[r2SCAN] In6ZnBa (111) surface (P4/mmm, tetragonal): γ_surf = 0.51 J m⁻²